Compound & Space group & Functional & Remark & Mixing enthalpy with respect to Cm Si$_{2}$GeSn and Cm Si$_{2}$CSn [meV atom⁻¹] \\
\hline
monoclinic Si$_{6}$Ge$_{2}$CSn$_{3}$ & Cm & DFT-r2SCAN & doubtful: the cell and its end members may not have kept one structure & 123.4 \\
Si6GeC2Sn3 & Cm & LAK & doubtful: it includes the strain energy of another functional's geometry & 142.9 \\